Computed values

crystal, symmetry, functional, formation energy [eV/atom]
Pb3Fe2O4Cl2, "I4/mmm, No. 139", DFT (PBEsol), -1.04